Simulation summary

MnMo₄Ta₅ (space group No. 123) | DFT-r2SCAN | electronic DOS at the Fermi energy 0.52 per eV per atom
CrMo₇ (space group No. 166) | DFT-r2SCAN | electronic DOS at the Fermi energy 0.41 per eV per atom
Hf2Au3 (space group I4/mmm) | DFT-r2SCAN | electronic DOS at the Fermi energy 0.66 per eV per atom
CoHfRhSn (space group No. 216) | DFT-r2SCAN | electronic DOS at the Fermi energy 0.15 per eV per atom